Calculated properties

Q: What does WC give for Cd2Zn3S3Se2 in R3m (-0.8% biaxial strain in the (0001) plane)?
A: The electron effective mass is 0.13 m0.

Q: What does PBEsol give for Zr2SiO3 in P-6m2?
A: The enthalpy of formation is -1.99 eV per atom.